Computed values

Formula & Space group & Case & Theory & Result \\
\hline
Cs$_{2}$Sc$_{12}$Ge$_{3}$S$_{12}$ & #12 & - & r2SCAN & D$_{calc}$ 3.62 g/cm^3; E$_{hull}$ (compound itself excluded from the hull) 2 meV per atom; cohesive energy per atom 5.22 eV per atom; DOS at E$_{F}$ 0.14 per eV per atom \\
Fe$_{9}$Si$_{13}$O$_{29}$(OH)$_{9}$N & #1 & scheme: MBD-FI, parts: layers & HSE06+TS (on r2SCAN+U+rVV10's structures) & interlayer binding energy at the HSE06+TS level 10.3 meV/Å^2 \\